First-principles data

compound & case & method & remark & result \\
\hline
pseudomorphic Pt on 1L-WSe$_{2}$ & - & rev-vdW-DF2 & the same calculation in r2SCAN+rVV10 missed its lab check on wetting; the program warned about an electronic state & binding energy per atom of the first monolayer relative to free atoms (positive = bound) 3.51 eV \\
the gas-phase dissociative electron attachment e⁻ + VO(OH)2 → V(OH)2 + O⁻ & - & B2GP-PLYP-D3(BJ)//ωB97X-D3(BJ) & not checked against measurements & thermochemical onset at 0 K 4.89 eV \\
β-Si3N4(0001) with 6.0 OH and 6.0 NH per nm² & reaction O-H* + Ru(dmbd)(CO)3 → O-Ru(CO)3(dmbd·H)* (Ru(dmbd)(CO)3 = tricarbonyl(2,3-dimethylbutadiene)ruthenium), 1.50 nm² cell, gas at 10 Pa & transition-state theory on optB88-vdW//r2SCAN+rVV10 & r2SCAN+rVV10 missed its lab check on sticking probabilities; the saddle may be that of another motion; the slab has a lower form & Arrhenius activation energy E$_{a}$ with the adsorbed state as initial state, T = 250 °C 1.18 eV; log k (base 10, k in s⁻¹) for the surface reaction from the adsorbed state at 250 °C 1.2; log10 of the back-reaction rate constant in s⁻¹ at 250 °C 4.0; lg(r$_{f}$ / s⁻¹) per site, reverse reaction excluded, T = 250 °C -6.3 \\
amorphous InGaZnO4 of low density (4.75 g/cm³) & O atom (bonded to 1 In, 1 Ga and 1 Zn; 3.86 Å from the defect) at interstitial H (charge -1; as H on metal; nearest metals Ga at 1.6 Å, Zn at 2.4 Å, Ga at 3.3 Å, Zn at 3.4 Å and Zn at 3.5 Å) & r2SCAN meta-GGA & such values missed their lab check; a learned potential made the glass; usually not the lowest form at this charge & electric quadrupole coupling constant C_Q of the O-17 nucleus -4.24 MHz; EFG asymmetry parameter η 0.41 \\